## gaseous SiF3(dmae), name: (2-dimethylaminoethoxy)trifluorosilane
G0W0@ωB97X-D3(BJ)//ωB97X-D3(BJ) results
remark: not checked against measurements
negative of the energy of occupied level 26 relative to vacuum, counted from the highest, degenerate levels grouped: 35.9 eV
negative of the energy of occupied level 27 relative to vacuum, counted from the highest, degenerate levels grouped: 36.9 eV

## gaseous Ga(hfac), name: (hexafluoroacetylacetonato)gallium
G0W0@ωB97X-D3(BJ)//ωB97X-D3(BJ) results
remark: not checked against measurements
negative of the energy of occupied level 26 relative to vacuum, counted from the highest, degenerate levels grouped: 38.4 eV
negative of the energy of occupied level 27 relative to vacuum, counted from the highest, degenerate levels grouped: 41.2 eV